Calculated properties

At the LAK on r2SCAN geometries level, an O atom (bonded to 1 Ga and 2 Zn at 1.83 to 1.94 Å) in amorphous InGaZnO4 of low density (5.53 g/cm³) (defect-free, quenched sample 6) (remark: such values missed their lab check; a learned potential made the glass) shows an electric quadrupole coupling constant C_Q of the O-17 nucleus of 4.29 MHz.